{"compound": "Ge2Te3", "space_group": "P1, triclinic", "method": "r2SCAN meta-GGA", "density [g/cm³]": 5.584, "mean distance to the nearest neighbour [Å]": 2.776, "lattice constant a [Å]": 6.359, "lattice constant b [Å]": 6.616, "lattice constant c [Å]": 9.052, "mean distance from the Ge site to its first shell of neighbours [Å]": 3.200}